Within HSE06 on r2SCAN geometries, an O atom (of a hydroxyl; neighbours Ga at 2.05 Å (which has 5 O), Zn at 2.15 Å (4 O), In at 2.33 Å (5 O); H at 0.972 Å; 0.97 Å from the defect) at interstitial H (charge +1; as a hydroxyl; nearest metals Ga at 2.4 Å, Zn at 2.6 Å, In at 2.7 Å, Ga at 3.2 Å and Zn at 3.3 Å) in low-density amorphous InGaZnO4 (4.75 g/cm³) (remark: such values missed their lab check; a learned potential made the glass; includes a lasting rearrangement of the glass) is found to have a quadrupole coupling C_Q of ¹⁷O of -5.51 MHz and a field-gradient asymmetry η of 0.66.
the reaction TaH2(NH3)Cp2* → TaH2(NH2)Cp2* + H* on N-terminated ε-TaN(10-11) was studied in harmonic transition-state theory on rev-vdW-DF2 (remark: this method missed its lab check on barriers; the saddle is mainly another motion than the bond's breaking), where its log10 of the backward rate constant in s⁻¹ (300 °C, per site at unit coverages) equals -10.6.
Within PBEsol ΔSCF on r2SCAN+rVV10 geometries, a surface O atom (bonded to Cu, and to C and Al of the adsorbate; 0.7 Å above the adsorbate-free surface's top heavy atom) beside reacted AlMe3 (split into CH3Al (on O), CH3 (on O) and CH3CuO (with CuO from the slab, with no bond to the surface)) on pristine Cu2O(111) (coverage 0.81 per nm²) (remark: its lab check passed, but had no case like this; another termination may be more stable; the surface is metastable, as it has a lower form; includes a rearrangement of the slab; other products may be lower) is found to have a core-level O 1s binding energy (from the vacuum level of the adsorbate-free surface, calibrated to one measured line) of 536.96 eV and a core-level O 1s binding-energy shift (relative to the substrate's own line) of 0.95 eV.
Within HSE06, a single Cl atom adsorbed on free-standing puckered GeSe monolayer (remark: not checked against measurements) is found to have a binding energy of the free neutral atom to the sheet (positive if bound) of 1.96 eV.
Within harmonic transition-state theory on RPBE//rev-vdW-DF2, the reaction Mo(CH2CHCH2)Cp(CO)2* → Mo(CH2CHCH)Cp(CO)2* + H* on Mo(110) precovered with 11.4 O per nm² (1.75 nm² cell) (remark: the layer has a lower arrangement that the search missed; the layer rearranges into a higher form than its reference, and a lower one may exist; may be too fast, as any rise to the separated fragments isn't counted) is found to have a log10 of the reaction probability per collision from the gas (300 °C, if the layer doesn't block it) of -26.5.
one Se atom on free-standing 1H-MoS2 monolayer doped with one O on an upper-face S site (where it lands from above) was studied in r2SCAN+rVV10, where its harmonic wavenumber of the guest with the sheet held still (highest mode) equals 255 cm-1.
tetragonal ZrO2:Y,Mo (P42/nmc, 6.25% Y and 3.12% Mo relative to all cations) (stress-free, one quasi-random Zr29Y2MoO64 cell) was studied in r²SCAN (remark: the same calculation in r2SCAN+rVV10 missed its lab check), where its mean static permittivity (at fixed strain) equals 42.1, its lowest principal static permittivity (at fixed strain) equals 21.2, its middle principal static permittivity (at fixed strain) equals 50.5 and its highest principal static permittivity (at fixed strain) equals 54.5.
the gas-phase reaction Hf(CH3)2Cp2 + SiCl(OSiH3)3 → Hf(CH3)2CpCl + Si(OSiH3)3(cyclo[CHCHCHCHCH]) (second reactant: a molecular model of a chloride; surface modeled: silica) was studied in PW6B95-D3(BJ)//ωB97X-D3(BJ) (remark: not checked against measurements), where its transition-state enthalpy at 298 K (relative to the separated reactants, singlet path, step 1 of 2) equals 140.2 kJ/mol.
Within spin-polarized r2SCAN+rVV10 on geometries relaxed without spin, a shorted capacitor of wurtzite Al0.67Sc0.33N (0001) on Pt(111) and under Pd(111) (8 cation planes thick, ordered alloy with zigzag chains of the rarer cation, fcc Pt and fcc Pd strained to fit the film, abrupt single-domain model, at the top electrode) (remark: the same calculation in r2SCAN+rVV10 missed its lab check; includes any change in the interface's bonding) is found to have a change in the electron barrier on polarization switching (pointing away from the electrode minus toward it) of 0.27 eV.
Within PBEsol ΔSCF on r2SCAN geometries, the La(Al)-V(O) complex in α-Al2O3 (charge +2, atom: Al with 5 O at 1.75 to 1.94 Å, 2.2 Å from the defect) (remark: such values missed their lab check, which had only other elements) is found to have a core-level Al 2p binding-energy shift (relative to the perfect crystal) of 0.84 eV.
A C atom (in a molecule with no bond to the surface; bonded to 3 H and C; one of 3 alike) of intact adsorbed tBuOH on a-SiO2 (4.1 OH/nm²) (coverage 0.69 per nm²) was studied in r2SCAN+rVV10 (remark: one small patch, and a learned potential made the glass; the surface is metastable, as it has a lower form), where its bond length C-H equals 1.09 Å, its bond length C-C equals 1.52 Å and its height above the adsorbate-free surface's top heavy atom equals 1.5 Å.
Within HSE06 (partly with r2SCAN force constants) + T-matrix, the Sb(Ga) defect in monoclinic Ga2O3 (octahedral Ga site, neutral) (remark: not checked against measurements) is found to have a lowest resonant phonon-scattering frequency (sharp or broad, from the scattering phase shifts) of 1.8 THz.
Fe at the Σ5 (310)[001] symmetric tilt grain boundary in fcc Cu (one solute atom per 0.81 nm²) was studied in r²SCAN (remark: not checked against measurements), where its free-surface segregation energy from a substitutional site in bulk Cu (negative if bound) (solute at its most stable site on either fracture surface) equals -0.09 eV.
The Cl(C)-Ga(Si) complex in 4H-SiC (4H polytype, charge -1, spin 1/2, on the hexagonal site of C and the hexagonal site of Si, about C1 symmetry, nucleus: Si with 3 C at 1.83 to 1.84 Å, 1 Cl at 2.45 Å and 3 Si at 2.63 to 2.64 Å, with the most spin) was studied in HSE06, where its net spin on the atom (in its Voronoi cell) equals 0.309 electrons, its net s spin on the atom (in its PAW sphere) equals 0.014 electrons, its net p spin on the atom (in its PAW sphere) equals 0.125 electrons and its net d spin on the atom (in its PAW sphere) equals 0.017 electrons.
Within HISS, V_O near the SiO2/relaxed Si0.25Ge0.75(001) interface (1.4 Å into the amorphous SiO2 from interface 1, total charge 0, reaction: Si-Si + H2 → Si-H + H-Si) (remark: one path at one site in one model; the reactants have a lower arrangement; the products have a lower arrangement; not checked against measurements) is found to have a reaction energy (final less initial state) of 0.82 eV.
The nearest metal to an H on metal at an O vacancy holding one H (charge -1; with two electrons trapped on metals) in a-GaZnO (Ga:Zn = 1:1) was studied in r²SCAN (remark: such values missed their lab check; a learned potential made the glass; some sites may ionize in a larger cell; some sites aren't minima in HSE06; some sites include a lasting rearrangement of the glass), where its size of the quadrupole coupling C_Q of ⁶⁷Zn (mean over 11 sites where that is Zn) equals 26.5 MHz, its size of the quadrupole coupling C_Q of ⁶⁷Zn (lowest of 11 sites where that is Zn) equals 16.4 MHz, its size of the quadrupole coupling C_Q of ⁶⁷Zn (highest of 11 sites where that is Zn) equals 41.3 MHz and its scatter (1σ) of the size of the quadrupole coupling C_Q of ⁶⁷Zn (over 11 sites where that is Zn) equals 7.1 MHz.
Within HSE06, the C(B)-Si(B) complex in h-BN (space group P63/mmc) (at the measured lattice, charge +1, spin 1/2, about C1 symmetry, nucleus: N with 2 B at 1.41 to 1.44 Å and 1 Si at 1.68 Å, 1.68 Å from the atom with the most spin) is found to have an isotropic ¹⁴N hyperfine coupling a of 16.6 MHz, an axial ¹⁴N hyperfine coupling b (A∥ = a + 2b) of 3.64 MHz, a quadrupole coupling eQVzz/h of ¹⁴N of -1.36 MHz, a field-gradient asymmetry η of 0.11, a net spin on the atom (in its Voronoi cell) of 0.066 electrons and a net s spin on the atom (in its PAW sphere) of 0.006 electrons.
Within optB88-vdW//rev-vdW-DF2, the reaction SiH2I2* → SiH2I* + I* on Ni/Si-terminated NiSi(111) precovered with 2.6 PF3 per nm² (1.16 nm² cell) (remark: the same calculation in rev-vdW-DF2 missed its lab check on clean surfaces' barriers; the layer rearranges into a higher form than its reference, and a lower one may exist) is found to have a reverse activation barrier from the separately adsorbed products of 2.05 eV.
Within PBEsol + Landauer transport, Co_Ru at the Σ5(210)[001] STGB in RuAl (CsCl structure) (0.84 solute atoms per nm²) (remark: the same calculation in r2SCAN missed its lab check on pure metals' clean boundaries; what a magnetic solute adds depends strongly on the functional; may not be converged) is found to have a specific resistance added to the clean boundary's of 0.13 fΩ m², a specific resistance of 1.83 fΩ m², a mean electron reflection probability of 71.0 % and a Landauer conductance per area of 0.3881 ×10¹⁵ S/m².
The reaction PCl3(g) → PCl2* + Cl* (dissociative adsorption) at neighbouring atoms of two dimers in one row (bare Si and bare Si) on H-terminated Si(001)-(2×1) except at the reaction site (2.36 nm² cell) was studied in r2SCAN+rVV10 (remark: this method missed its lab check on barriers), where its activation barrier (from the adsorbed state) equals 0.11 eV, its transition-state energy (relative to the separated reactants) equals -1.00 eV and its reverse barrier equals 2.29 eV.
Within ωB97M-V/SMD//B3LYP-D4, the aqueous cleavage of the In-P bond of In(OH)2(H2O)-PH2 (a cluster model of InP) by acid hydrolysis with H3O⁺ (1 further explicit water, etchant at 1 mol/L, hydrolysis) (remark: this method missed its lab check; includes the metal's uptake of water; the metal may hold too few waters; with so few waters the separated reactants lie too high, so the etchant seems too reactive) is found to have an electronic energy of the reactant complex relative to the separated reactants of -107.3 kJ/mol, an electronic energy of the first transition state relative to the separated reactants (2 H transfers) of 1.1 kJ/mol, an electronic energy of the intermediate relative to the separated reactants (with the bond whole and no new group other than water on the metal) of -70.2 kJ/mol, an electronic energy of the second transition state relative to the separated reactants (In-P breaks) of -56.5 kJ/mol and an electronic energy of the product complex relative to the separated reactants of -58.2 kJ/mol.
Within LAK ΔSCF on r2SCAN geometries, a Ga atom (neighbours O at 1.90, 1.92, 1.93, 1.97 and 2.00 Å; nearest metal Zn at 2.96 Å; 3.78 Å from the defect) at an O vacancy (charge +2; the missing O was bonded to 2 Ga and 1 Zn; nearest metals Zn at 1.7 Å, Ga at 2.2 Å, Ga at 2.6 Å, Ga at 3.1 Å and Zn at 3.1 Å) in a-GaZnO (Ga:Zn = 2:1) (remark: not checked against measurements; a learned potential made the glass; includes a lasting rearrangement of the glass; without the cell's charged background, about 0.2 eV higher per unit of positive charge) is found to have a core-level Ga 2p binding-energy shift (relative to its element's mean in the defect-free film) of -0.13 eV.
the Si-O bond-breaking reaction in wet etching of As-doped oxide (modeled as a Si(OH)3-OAs(OH)2 cluster) by aqueous H2PO4⁻ (3 further explicit waters, etchant at 1 mol/L, associative path) was studied in ωB97M-V/C-PCM//B3LYP-D4 (remark: this method missed its lab check), where its Gibbs energy barrier at 25 °C (largest rise from the reactants or any minimum reached first) equals 55.3 kJ/mol and its log10 of the Eyring rate per bond in s⁻¹ (25 °C, 1 mol/L of etchant) equals 3.1.
Within r2SCAN+rVV10, the reaction Hf* + 4 F* + 4 Htfac(g) → Hf vacancy + Hf(tfac)4(g) + 4 HF(g) (tfac = trifluoroacetylacetonate) at a top Hf atom (originally bonded to 6 F; already out on the surface, 6.3 Å from its lattice site) on fluorinated (-111) surface of monoclinic HfO2 with 18.3 F atoms per nm² (in a rebuilt form of the surface, 1.31 nm² cell) (remark: this method missed its lab check on which materials etch; the surface has many rebuilt forms, and lower ones may exist; the surface is metastable, as it has a lower form) is found to have an overall reaction energy per atom removed of 2.24 eV.
Within PBEsol on r2SCAN geometries, Nb migration by the vacancy mechanism in Ti2AlC (space group P63/mmc) (on Al's site, paired with a vacancy of Al) (remark: the same calculation in r2SCAN missed its lab check; an upper bound) is found to have an activation energy of diffusion at a fixed vacancy concentration of 0.57 eV.
the first intermediate in the aqueous cleavage of the Si-O bond of Si(OH)3-OGe(OH)3 (a cluster model of SiGe's oxide) by HF with HCl (3 further explicit waters, etchant at 1 mol/L, its parts already together, associative path; at this point: adduct) was studied in ωB97M-V/SMD//B3LYP-D4, where its Si-O Wiberg bond order (bond to the leaving group) equals 0.56, its intrinsic atomic orbital charge on the central Si equals 1.92 e, its intrinsic atomic orbital charge on the leaving O equals -0.99 e and its Si-F Wiberg bond order (new bond) equals 0.49.
A C atom (bonded to H, N and 2 C; C-N 1.48 Å, C-C 1.52 to 1.53 Å) of intact adsorbed SiH3(NiPr2) on bare Ru(0001) slab (coverage 0.99 per nm²) was studied in r2SCAN ΔSCF on r2SCAN+rVV10 geometries (remark: not checked against measurements; at best metastable, as a reacted form is lower), where its core-level C 1s binding-energy shift (relative to C bonded to H, N and 2 C in gaseous SiH3(NiPr2), 1.47, 1.53 and 1.53 Å from its heavy neighbours, after adding the adsorbate-free surface's work function) equals -0.95 eV, its initial-state part of the C 1s shift (relative to C bonded to H, N and 2 C in gaseous SiH3(NiPr2), 1.47, 1.53 and 1.53 Å from its heavy neighbours, after adding the adsorbate-free surface's work function) equals 1.25 eV and its final-state (screening) part of the C 1s shift (relative to C bonded to H, N and 2 C in gaseous SiH3(NiPr2), 1.47, 1.53 and 1.53 Å from its heavy neighbours, after adding the adsorbate-free surface's work function) equals -2.20 eV.
Within ωB97M-V/SMD//B3LYP-D4, H3PO4-induced Al–O bond scission in Al(OH)2(H2O)-OSi(OH)3 (a cluster representing aluminum silicate) in water (3 further explicit waters, etchant at 1 mol/L, an alternative to the lowest path found, a path on which the metal first binds the new group) (remark: this method missed its lab check; the metal has fewer neighbors than in many solids, so may react far more easily than its film; the metal may hold too few waters; ωB97M-V's barriers on metals are below measured ones; forms with a further bridge, which can be much lower, were left out) is found to have a Gibbs energy barrier at 25 °C (largest rise from the reactants or any minimum reached first) of 45.9 kJ/mol.
an extra Ag atom in amorphous GeSe2 (charge -1, Fermi level at mid-gap, mean over cells' lowest sites) was studied in HSE06 on r2SCAN geometries (remark: not checked against measurements; a learned potential made the glass; the guest binds to a flaw of the glass in some cells), where its solution energy (against a free Ag atom) equals -2.49 eV.
Within DD-RSH-CAM, the Ti(Ga) defect in cubic ordered Ga0.75Al0.25P (space group P-43m) (an ordered alloy) (remark: less sure for a partly filled d or f shell; this method missed its lab check) is found to have a transition level above valence band (+1/0) of 0.60 eV, a transition level below conduction band (+1/0) of 1.77 eV, a transition level above valence band (0/-1) of 1.75 eV and a transition level below conduction band (0/-1) of 0.62 eV.
Within LC-ωPBE-D3(BJ)/SMD//B3LYP-D4, aqueous Si-Ge scission with HF2⁻ as the etching species (Si(OH)3-Ge(SiH3)3 cluster for SiGe) (3 further explicit waters, etchant at 1 mol/L, associative path) (remark: this method missed its lab check; ωB97M-V's barriers for Ge and SiGe are far above those from measured etch rates) is found to have a Gibbs energy barrier at 25 °C (largest rise from the reactants or any minimum reached first) of 55.4 kJ/mol and a log10 of the Eyring rate per bond in s⁻¹ (25 °C, 1 mol/L of etchant) of 3.1.
Dissolved Sn in PtAl2 (space group Fm-3m) (rich limits set by the pure elements or spontaneous vacancies, ignoring other compounds) was studied in RPBE on r2SCAN geometries (remark: the same calculation in r2SCAN missed its lab check), where its equilibrium activation energy of diffusion by Al vacancies, from its most stable site (Pt-rich) equals 1.51 eV and its equilibrium activation energy of diffusion by Al vacancies, from its most stable site (Al-rich) equals 3.49 eV.